Computed values

Formula	Symmetry	Case	Functional	Computed band gap [eV]
SnC₃	P4̄m2, #115	-	PBE0@PBE	1.74
SrPb₂Zr₂Nb₂O₁₂	R3̄m, #166	on the lattice of Ba2SrZr2Nb2O12	GGA-PBEsol	2.16